First-principles data

When PaTcSiH2 (Cmcm) is calculated with DFT (r2SCAN), the imaginary part of the dielectric constant due to interband transitions at 0.5 eV is 35, the imaginary part of the dielectric constant due to interband transitions at 0.75 eV is 80, the imaginary part of the dielectric constant due to interband transitions at 1 eV is 63, the imaginary part of the dielectric constant due to interband transitions at 1.25 eV is 36, the imaginary part of the dielectric constant due to interband transitions at 1.5 eV is 23 and the imaginary part of the dielectric constant due to interband transitions at 2 eV is 23.
When BaIrZn<sub>3</sub> (Pm-3m) is calculated with DFT (r2SCAN), the imaginary part of the dielectric constant due to interband transitions at 0.5 eV is 5.7, the imaginary part of the dielectric constant due to interband transitions at 0.75 eV is 5.4, the imaginary part of the dielectric constant due to interband transitions at 1 eV is 4.1, the imaginary part of the dielectric constant due to interband transitions at 1.25 eV is 4.5, the imaginary part of the dielectric constant due to interband transitions at 1.5 eV is 3.9 and the imaginary part of the dielectric constant due to interband transitions at 2 eV is 4.0.
We ran DFT (r2SCAN) on ScPd<sub>2</sub>Cu (P4/mmm) and found that its imaginary part of the dielectric constant due to interband transitions at 3 eV is 16 and its imaginary part of the dielectric constant due to interband transitions at 5 eV is 7.8.
We ran DFT (r2SCAN) on Zr<sub>4</sub>PdAg (P4/mmm) and found that its imaginary part of the dielectric constant due to interband transitions at 0.5 eV is 41, its imaginary part of the dielectric constant due to interband transitions at 0.75 eV is 52, its imaginary part of the dielectric constant due to interband transitions at 1 eV is 42, its imaginary part of the dielectric constant due to interband transitions at 1.25 eV is 30, its imaginary part of the dielectric constant due to interband transitions at 1.5 eV is 32 and its imaginary part of the dielectric constant due to interband transitions at 2 eV is 29.
We ran DFT (r2SCAN) on CoZnGe (P4/nmm) and found that its imaginary part of the dielectric constant due to interband transitions at 3 eV is 16 and its imaginary part of the dielectric constant due to interband transitions at 5 eV is 11.
When CaRh<sub>3</sub>ZnSi (P-6m2) is calculated with DFT (r2SCAN), the imaginary part of the dielectric constant due to interband transitions at 0.5 eV is 46, the imaginary part of the dielectric constant due to interband transitions at 0.75 eV is 46, the imaginary part of the dielectric constant due to interband transitions at 1 eV is 45, the imaginary part of the dielectric constant due to interband transitions at 1.25 eV is 32, the imaginary part of the dielectric constant due to interband transitions at 1.5 eV is 19 and the imaginary part of the dielectric constant due to interband transitions at 2 eV is 13.
When MgNiCu<sub>2</sub> (P4/mmm) is calculated with DFT (r2SCAN), the imaginary part of the dielectric constant due to interband transitions at 0.5 eV is 49, the imaginary part of the dielectric constant due to interband transitions at 0.75 eV is 43, the imaginary part of the dielectric constant due to interband transitions at 1 eV is 35, the imaginary part of the dielectric constant due to interband transitions at 1.25 eV is 28, the imaginary part of the dielectric constant due to interband transitions at 1.5 eV is 23 and the imaginary part of the dielectric constant due to interband transitions at 2 eV is 19.
When SrMg<sub>6</sub>In<sub>6</sub> (Immm) is calculated with DFT (r2SCAN), the imaginary part of the dielectric constant due to interband transitions at 3 eV is 9.7 and the imaginary part of the dielectric constant due to interband transitions at 5 eV is 1.7.
We ran DFT (r2SCAN) on AgAu<sub>8</sub>Ge<sub>2</sub> (C2/m) and found that its imaginary part of the dielectric constant due to interband transitions at 3 eV is 8.2 and its imaginary part of the dielectric constant due to interband transitions at 5 eV is 5.4.
When HfBi (Cmcm) is calculated with DFT (r2SCAN), the imaginary part of the dielectric constant due to interband transitions at 3 eV is 16 and the imaginary part of the dielectric constant due to interband transitions at 5 eV is 13.
We ran DFT (r2SCAN) on Zn<sub>2</sub>Ga<sub>5</sub>Al<sub>2</sub> (Ima2) and found that its imaginary part of the dielectric constant due to interband transitions at 0.5 eV is 236, its imaginary part of the dielectric constant due to interband transitions at 0.75 eV is 121, its imaginary part of the dielectric constant due to interband transitions at 1 eV is 90, its imaginary part of the dielectric constant due to interband transitions at 1.25 eV is 66, its imaginary part of the dielectric constant due to interband transitions at 1.5 eV is 55 and its imaginary part of the dielectric constant due to interband transitions at 2 eV is 33.
When ordered Ta<sub>2.5</sub>Nb<sub>0.5</sub>Mn<sub>2</sub> (P4/mmm) is calculated with DFT (r2SCAN), the imaginary part of the dielectric constant due to interband transitions at 3 eV is 26 and the imaginary part of the dielectric constant due to interband transitions at 5 eV is 16.
When Ta<sub>5</sub>VRh<sub>2</sub> (P-4m2) is calculated with DFT (r2SCAN), the imaginary part of the dielectric constant due to interband transitions at 3 eV is 16 and the imaginary part of the dielectric constant due to interband transitions at 5 eV is 11.
We ran DFT (r2SCAN) on MgZr<sub>4</sub>Se<sub>8</sub> (C2/m) and found that its imaginary part of the dielectric constant due to interband transitions at 0.5 eV is 1.9, its imaginary part of the dielectric constant due to interband transitions at 0.75 eV is 0.71, its imaginary part of the dielectric constant due to interband transitions at 1 eV is 0.31, its imaginary part of the dielectric constant due to interband transitions at 1.25 eV is 0.12, its imaginary part of the dielectric constant due to interband transitions at 1.5 eV is 0.25 and its imaginary part of the dielectric constant due to interband transitions at 2 eV is 8.4.
When TaS<sub>2</sub> (tantalum(IV) sulfide) (C2/m) is calculated with r2SCAN+rVV10, the imaginary part of the dielectric constant due to interband transitions at 3 eV is 3.2 and the imaginary part of the dielectric constant due to interband transitions at 5 eV is 7.0.
We ran DFT (r2SCAN) on Y<sub>4</sub>PdIn<sub>3</sub> (P4/mmm) and found that its imaginary part of the dielectric constant due to interband transitions at 0.5 eV is 37, its imaginary part of the dielectric constant due to interband transitions at 0.75 eV is 41, its imaginary part of the dielectric constant due to interband transitions at 1 eV is 34, its imaginary part of the dielectric constant due to interband transitions at 1.25 eV is 25, its imaginary part of the dielectric constant due to interband transitions at 1.5 eV is 21 and its imaginary part of the dielectric constant due to interband transitions at 2 eV is 18.
We ran DFT (r2SCAN) on Ca2Mg3Pt2In (Cm) and found that its imaginary part of the dielectric constant due to interband transitions at 0.5 eV is 95, its imaginary part of the dielectric constant due to interband transitions at 0.75 eV is 47, its imaginary part of the dielectric constant due to interband transitions at 1 eV is 29, its imaginary part of the dielectric constant due to interband transitions at 1.25 eV is 20, its imaginary part of the dielectric constant due to interband transitions at 1.5 eV is 17 and its imaginary part of the dielectric constant due to interband transitions at 2 eV is 9.9.
We ran DFT (r2SCAN) on Y<sub>6</sub>Zn<sub>5</sub>Ga (Cmmm) and found that its imaginary part of the dielectric constant due to interband transitions at 0.5 eV is 14, its imaginary part of the dielectric constant due to interband transitions at 0.75 eV is 7.1, its imaginary part of the dielectric constant due to interband transitions at 1 eV is 9.6, its imaginary part of the dielectric constant due to interband transitions at 1.25 eV is 20, its imaginary part of the dielectric constant due to interband transitions at 1.5 eV is 23 and its imaginary part of the dielectric constant due to interband transitions at 2 eV is 19.
We ran DFT (r2SCAN) on TiNbZn (P4/nmm) and found that its imaginary part of the dielectric constant due to interband transitions at 0.5 eV is 35, its imaginary part of the dielectric constant due to interband transitions at 0.75 eV is 60, its imaginary part of the dielectric constant due to interband transitions at 1 eV is 67, its imaginary part of the dielectric constant due to interband transitions at 1.25 eV is 52, its imaginary part of the dielectric constant due to interband transitions at 1.5 eV is 43 and its imaginary part of the dielectric constant due to interband transitions at 2 eV is 22.
When Hf<sub>7</sub>As<sub>2</sub>P<sub>2</sub> (Imm2) is calculated with DFT (r2SCAN), the imaginary part of the dielectric constant due to interband transitions at 0.5 eV is 48, the imaginary part of the dielectric constant due to interband transitions at 0.75 eV is 47, the imaginary part of the dielectric constant due to interband transitions at 1 eV is 29, the imaginary part of the dielectric constant due to interband transitions at 1.25 eV is 25, the imaginary part of the dielectric constant due to interband transitions at 1.5 eV is 24 and the imaginary part of the dielectric constant due to interband transitions at 2 eV is 18.
When Y6Rh2Te3S (C2/m) is calculated with r2SCAN+rVV10, the imaginary part of the dielectric constant due to interband transitions at 0.5 eV is 37, the imaginary part of the dielectric constant due to interband transitions at 0.75 eV is 28, the imaginary part of the dielectric constant due to interband transitions at 1 eV is 15, the imaginary part of the dielectric constant due to interband transitions at 1.25 eV is 6.7, the imaginary part of the dielectric constant due to interband transitions at 1.5 eV is 2.6 and the imaginary part of the dielectric constant due to interband transitions at 2 eV is 5.3.
When ordered Hf<sub>0.5</sub>Zr<sub>0.5</sub>PdCuIn (P-4m2) is calculated with DFT (r2SCAN), the imaginary part of the dielectric constant due to interband transitions at 0.5 eV is 14, the imaginary part of the dielectric constant due to interband transitions at 0.75 eV is 23, the imaginary part of the dielectric constant due to interband transitions at 1 eV is 30, the imaginary part of the dielectric constant due to interband transitions at 1.25 eV is 29, the imaginary part of the dielectric constant due to interband transitions at 1.5 eV is 25 and the imaginary part of the dielectric constant due to interband transitions at 2 eV is 13.
We ran DFT (r2SCAN) on Zr2PtP (P21/m) and found that its imaginary part of the dielectric constant due to interband transitions at 0.5 eV is 44, its imaginary part of the dielectric constant due to interband transitions at 0.75 eV is 39, its imaginary part of the dielectric constant due to interband transitions at 1 eV is 33, its imaginary part of the dielectric constant due to interband transitions at 1.25 eV is 29, its imaginary part of the dielectric constant due to interband transitions at 1.5 eV is 18 and its imaginary part of the dielectric constant due to interband transitions at 2 eV is 16.
When inverse perovskite Dy<sub>3</sub>InN is calculated with DFT (r2SCAN), the imaginary part of the dielectric constant due to interband transitions at 3 eV is 13 and the imaginary part of the dielectric constant due to interband transitions at 5 eV is 7.9.